At the rev-vdW-DF2//r2SCAN+rVV10 level, the reaction MoCl5 → MoCl4* + Cl* (dissociative adsorption) on bare Ru(0001) surface (1.01 nm² surface cell) (remark: not checked against measurements; its electronic state is in doubt; other bonds change too) shows a reaction energy (from the separated reactants to the product) of -5.79 eV. According to rev-vdW-DF2, decomposition of surface-bound Pt(CH3C(O)CHC(CH2)O) to adsorbed Pt and adsorbed CH3C(O)CHC(CH2)O on platinum (111) (remark: this method puts whole depositions too far uphill) has a reaction energy (each species adsorbed separately) of 0.56 eV. According to r2SCAN+rVV10//rev-vdW-DF2, the dissociation of adsorbed HCOOH into adsorbed COOH and H on W(110) (remark: not checked against measurements) has a reaction energy (each species adsorbed separately) of -0.53 eV. According to RPBE//rev-vdW-DF2, the decomposition of chemisorbed or physisorbed CH3CCHCCH3 to surface-bound CH3CCHCCH2 and H on Al/Ir-terminated IrAl(110) (remark: not checked against measurements) has a reaction energy (each species adsorbed separately) of 0.49 eV. According to r2SCAN+rVV10//rev-vdW-DF2, the dissociation of adsorbed CH3CH(CH3)N into adsorbed CH3C(CH3)N and H on Ni(111) (remark: not checked against measurements) has a reaction energy (each species adsorbed separately) of -0.18 eV. According to rev-vdW-DF2, the reaction CH3CC* → CH3C* + C* on Rh(111) (remark: not checked against measurements) has a reaction energy (each species adsorbed separately) of -0.58 eV. At the RPBE//rev-vdW-DF2 level, loss of a C atom from CCN* to the Si-terminated TaSi2(10-12) surface, leaving CN* + C* (remark: not checked against measurements; the surface itself rearranges) shows a reaction energy (each species adsorbed separately) of 0.75 eV. According to RPBE//rev-vdW-DF2, the reaction Si(CH3)(OC(CF3)(CHC(CF3)(O)))* → hfac* + SiCH3* on Cu(111) (hfac: hexafluoroacetylacetonate) (remark: not checked against measurements) has a reaction energy (each species adsorbed separately) of -0.20 eV. According to RPBE//rev-vdW-DF2, the reaction Al(C2H5)F2* → AlF2* + C2H5* on Al/Ni-terminated NiAl(110) (remark: this method puts whole depositions too far uphill) has a reaction energy (each species adsorbed separately) of 0.65 eV. At the rev-vdW-DF2//r2SCAN+rVV10 level, the reaction [C2H3O2]* + Hf(OtBu)4 → OtBu* + [C2H3O2]Hf(OtBu)3 (Hf(OtBu)4 = tetrakis(tert-butoxo)hafnium) at a full inhibitor layer of acetic acid (bound by AcOH + NH2* → C2H3O2* + NH3; 4.3 per nm²) on amorphous Si3N4 with 4.3 NH2 and 4.3 NH per nm² (1.16 nm² cell) (remark: not checked against measurements; its edge-sharing tetrahedra may be unusually reactive; one patch of a glass that a learned potential made; the slab has a lower form) shows a reaction energy (from the separated reactants to the adsorbed products) of -0.50 eV and a reaction energy (from the separated reactants to the separated products) of 0.03 eV. At the RPBE//rev-vdW-DF2 level, the reaction SiN* → N* + Si* on Al-terminated Al3Ta(110) (remark: not checked against measurements) shows a reaction energy (each species adsorbed separately) of 0.82 eV. According to HSE06-D3(BJ)//r2SCAN+rVV10, the reaction [C2H3O2]* + Mo(MeCp)(CO)2(NO) → [C2H3O2]Mo(MeCp)(CO)(NO)* + CO (Mo(MeCp)(CO)2(NO) = dicarbonyl(methylcyclopentadienyl)(nitrosyl)molybdenum) at a full inhibitor layer of acetic acid (bound by AcOH + OH* → C2H3O2* + H2O; 5.4 per nm²) on amorphous Al2O3 with 7.2 OH per nm² (1.11 nm² cell) (remark: not checked against measurements; one patch of a glass that a learned potential made; the reference layer relaxed to a lower form; the slab has a lower form) has a reaction energy (from the separated reactants to the adsorbed products) of 0.68 eV and a reaction energy (from the separated reactants to the separated products) of 0.76 eV. According to optB88-vdW//rev-vdW-DF2, the reaction Mo(NH3)Cl* → Mo(HCl)(NH2)* on Mo/N-terminated β-Mo2N(001) (remark: this method puts whole depositions too far uphill) has a reaction energy (each species adsorbed separately) of 1.61 eV. At the optB88-vdW//rev-vdW-DF2 level, the surface reaction AlH(CH3)2Cl* + CoCl* ⟶ Al(CH3)2Cl* + CoHCl* on the Al/Co-terminated CoAl(110) slab (remark: this method puts whole depositions too far uphill; the program warned about an electronic state) shows a reaction energy (each species adsorbed separately) of -0.03 eV. According to ωB97M-V//r2SCAN+rVV10, the reaction O-H* + Zr(NMe2)4 → O-Zr(NMe2)3* + HNMe2 (Zr(NMe2)4 = tetrakis(dimethylamido)zirconium) at a full inhibitor layer of (dimethylamino)trimethylsilane (bound by SiMe3(NMe2) + H* → SiC3H9* + C2H7N; 3.0 per nm²), less one molecule per cell, on hydroxylated m-ZrO2(-111) with 4.5 × 10¹⁴ bridging OH/cm² (1.33 nm² supercell) (remark: not checked against measurements) has a reaction energy (from the separated reactants to the adsorbed products) of -2.08 eV and a reaction energy (from the separated reactants to the separated products) of -1.19 eV. According to r2SCAN+rVV10//rev-vdW-DF2, the elementary step Ir(CH2CHCH2)(CH2CCH2)* → Ir(CH2CHCH2)* + CH2CCH2* on Si-terminated IrSi(011) (b < a < c setting) (remark: this method puts whole depositions too far uphill) has a reaction energy (each species adsorbed separately) of 0.24 eV.